r2SCAN+SOC predicts that Mg6La4LiAg in Fmm2 has a DOS within ~0.4 eV of E_F of 0.756 states/eV per atom.